Mg-doped Σ5 (310)[001] symmetric tilt grain boundary in fcc Rh, GB solute coverage = 1.09 atoms nm⁻² by GGA-PBEsol (remark: the same calculation in r2SCAN missed its lab check) => minimum segregation energy over all sites, relative to the most stable bulk Rh site (negative if bound) -0.58 eV
hafnium(III) nitride [Fm-3m], tin diffusion via vacancies, substituting for N, as a complex with a vacant N site by optB86b-vdW on r2SCAN geometries (remark: not checked against measurements; activation energies built on it missed their lab check) => activation energy for migration in three dimensions 3.16 eV, highest saddle-point energy for solute jumps, relative to the most stable solute–vacancy pair 2.77 eV
GaN(10-10), with one OH on each top Ga and one H on each top N, recoil ejection of Ga(OH) from the surface, kick along the outward normal to the group Ga(OH) as a whole, which has 3 Ga-N bonds to the surface and whose Ga lies 2.15 Å below the highest atom, 0.99 nm² cell at 0 K, one trajectory after a recoil of 12.06 eV by r2SCAN molecular dynamics => sum of the sphere-projected local magnetic moments on the Ga(OH) at 10.3 fs 0.00 μ_B, sum of the sphere-projected local magnetic moments on the Ga(OH) at 20.8 fs 0.00 μ_B, sum of the sphere-projected local magnetic moments on the Ga(OH) at 34.3 fs 0.00 μ_B, sum of the sphere-projected local magnetic moments on the Ga(OH) at 50.8 fs 0.00 μ_B, sum of the sphere-projected local magnetic moments on the Ga(OH) at 73.3 fs 0.21 μ_B, sum of the sphere-projected local magnetic moments on the Ga(OH) at 103.3 fs 0.33 μ_B
m-hafnium dioxide, hydrogen at an interstitial site neighboring an yttrium dopant on a hafnium site (H(i)–Y(Hf)), charge -1, spin 1/2, about C1 symmetry, nucleus: Hf with 7 O at 2.07 to 2.25 Å, 3.19 Å from the atom with the most spin by DD-PBE0 on HSE06 geometries (remark: hardly checked against measurements for such a metal; this charge is never the stable one; the orbital term is left out, and may be large; the isotropic part lacks core polarization) => A_iso(¹⁷⁷Hf) -17.6 MHz, ¹⁷⁷Hf anisotropic hyperfine parameter b (A∥ = a + 2b) 6.02 MHz
the gas-phase dissociative ionization e⁻ + Cr(C6H6) → Cr⁺ + C6H6 + 2 e⁻ by B2GP-PLYP-D3(BJ)//ωB97X-D3(BJ) (remark: not checked against measurements) => 0 K thermochemical threshold energy 7.02 eV
a-Ga2O3, O atom (bonded to 3 Ga; 3.10 Å from the defect) at interstitial H (charge -1; as H on metal; nearest metals Ga at 1.5 Å, Ga at 2.4 Å, Ga at 3.1 Å, Ga at 3.2 Å and Ga at 3.3 Å) by LAK on r2SCAN geometries (remark: such values missed their lab check; a learned potential made the glass; usually not the lowest form at this charge) => ¹⁷O quadrupole coupling constant (C_Q) 5.09 MHz
hydroxylated (-111) surface of monoclinic ZrO2 with 4.5 bridging OH groups per nm², C atom (bonded to 2 O and C, and to O of the surface) of intact adsorbed CF3COOH, adsorbed at a surface density of 0.75 × 10¹⁴ per cm² by PBEsol ΔSCF on r2SCAN+rVV10 geometries (remark: not checked against measurements; at best metastable, as a reacted form is lower; a bond of the surface opens) => C 1s core-electron binding energy shift (ΔCEBE) relative to C bound to 2 O and C in an isolated CF3COOH molecule -2.21 eV
reaction Al(iPr-amd)(C2H5)* → Al(C2H5)* + iPr-amd* on Al-terminated NiAl(100), iPr-amd: N,N'-diisopropylacetamidinate by harmonic transition-state theory on RPBE//rev-vdW-DF2 (remark: DFT didn't follow the whole path) => log10 of the forward rate coefficient in s⁻¹ at 200 °C 5.1, log10 of the forward rate coefficient in s⁻¹ at 300 °C 6.6, log10 of the forward rate coefficient in s⁻¹ at 400 °C 7.6, log10 k_b (s⁻¹ per site, unit coverages) at 300 °C -6.1
cubic zinc-blende GaN with 25% of the cations substituted by Cr, zero external stress, random alloy modelled by one Ga36Cr12N48 SQS by r2SCAN meta-GGA (remark: not checked against measurements) => a-axis lattice constant 4.503 Å
4H-SiC [P63mc], Al on Si's site next to Si on C's site, in its lowest form at each charge by DD-r2SCAN (remark: the pair may not be bound; not checked against measurements) => (0/−) thermodynamic transition level above the valence band edge 1.63 eV, shift per unit pressure of the (0/-1) defect level measured from the valence band edge, E_T − E_V 11 meV/GPa, pressure coefficient of the (0/-1) transition level relative to the conduction band, as depth below the CBM -8 meV/GPa
hafnium zirconate [Pc], yttrium dopant on a hafnium site neighboring a nitrogen dopant on an oxygen site (Y(Hf)–N(O)), polar orthorhombic phase, Hf and Zr in alternate (001) planes, charge +3, at a 3-fold site of O, C1 symmetry, local vibrational mode: the 2nd highest of 2, mainly a stretch of O-N by PBEsol at r2SCAN's lattice (remark: its lab check passed, but had no case like this) => ν_harm 982 cm⁻¹
amorphous InGaZnO_x (In/Ga/Zn molar ratio 1/1/2), O atom (bonded to 3 In and 1 Zn; 3.02 Å from the defect) at interstitial H (charge -1; as H on metal; nearest metals Ga at 1.6 Å, In at 2.2 Å, Zn at 2.6 Å, Zn at 2.7 Å and Ga at 3.6 Å) by r2SCAN meta-GGA (remark: such values missed their lab check; a learned potential made the glass; usually not the lowest form at this charge; includes a lasting rearrangement of the glass) => ¹⁷O quadrupole coupling constant (C_Q) 1.90 MHz, EFG asymmetry parameter η 0.52
a free-standing (110) film of 8 cation layers cut from cubic (fluorite, Fm-3m) CeO2, at +2% biaxial strain, bare by one-shot HSE06 on r2SCAN+rVV10 orbitals and geometries (remark: not checked against measurements; one-shot gaps come out too wide in this compound; the k-mesh can miss a band edge) => electron affinity from the bulk CBM, averaged over both surfaces 1.70 eV
CaMgSi2O6 (amorphous), one He atom, most stable site in a single supercell, center 2.59 Å from the nearest unperturbed host atom, shortest guest–host distance d(He–Ca) = 2.60 Å by r2SCAN+rVV10 (remark: not checked against measurements; a learned potential made the glass) => solution energy E_sol (gas-phase reference, negative = bound) 0.04 eV, ZPE correction to E_sol 0.04 eV
polar orthorhombic ZrO2 (space group 29) with cation-site Tm at 6.25% and compensating O vacancies on 1.56% of the O sublattice, mechanically free, single SQS configuration Zr30Tm2O63, uniform polarization flip, spacer layers turn polar and polar layers turn into spacers by GGA-PBEsol (remark: not checked against measurements) => activation barrier for ferroelectric switching 33.0 meV per formula unit, E_reversed − E_initial (dopants fixed in place) 15.2 meV per formula unit, P_s along c (ΔP/2) 48.7 μC cm⁻²
Pd monomer on Pt(111) by GGA-PBEsol (remark: the same calculation in r2SCAN+rVV10 missed its lab check on barriers) => activation energy for adatom hopping along the easiest direction 0.242 eV